DFT results

r2SCAN meta-GGA predicts that magnesium mercury zinc sulfide (MgHg₂Zn₃S₆) (Cm) has a CBM effective mass of 0.17 m_0.

r2SCAN meta-GGA predicts that ScAsO3 (R3m) has a CBM effective mass of 1.16 m_0.